Al<sub>4</sub>Ga<sub>2</sub>CdLa in P4/mmm; TM; mean density of states in a window of roughly ±0.2 eV centred on E<sub>F</sub>: 0.353 states/eV per atom
PdMn in P4/mmm, under an applied pressure of 3 GPa; PBEsol+SOC (remark: not the ground state; doubtful: the average over energy may be far from the value at the Fermi level itself, and can even change the other way); mean density of states in a window of roughly ±0.2 eV centred on E<sub>F</sub>: 0.507 states/eV per atom
CdB<sub>2</sub>Te<sub>4</sub> in I422; AM05; mean density of states in a window of roughly ±0.2 eV centred on E<sub>F</sub>: 0.133 states/eV per atom
MnGaGe in P4/nmm, +2.4% biaxial strain in the (001) plane; GGA-PBEsol; mean density of states in a window of roughly ±0.2 eV centred on E<sub>F</sub>: 0.748 states/eV per atom; electron spin polarization in an energy window around E<sub>F</sub>: -57.71 %; highest spin moment of any atom: 1.727 Bohr magnetons; E<sub>MCA</sub> (positive: easy axis, negative: easy plane): 0.067 meV/atom; K<sub>u</sub>: 0.715 MJ/m³; atomic orbital magnetic moment (most magnetic element): 0.022 Bohr magnetons; vs experiment: unstrained MnGaGe (Cu2Sb type, P4/nmm): ordered moment = 1.66 μB (for Mn, M(I) site)